## triclinic Fe2HfSnO6 [P1]
r2SCAN+U results
band gap pressure coefficient: 14.1 meV/GPa
calculated ∂Eg/∂(ln V): -2.62 eV
calculated logarithmic volume derivative of the minimum direct bandgap: -3.44 eV
log-log slope of magnetic moment versus volume: 0.08
bulk modulus −V(∂P/∂V): 186 GPa

## AgCoInF6 [P-31c]
r2SCAN+U results
band gap pressure coefficient: -95.7 meV/GPa
calculated ∂Eg/∂(ln V): 3.92 eV
calculated logarithmic volume derivative of the minimum direct bandgap: 3.99 eV
log-log slope of magnetic moment versus volume: 0.00
bulk modulus −V(∂P/∂V): 41.0 GPa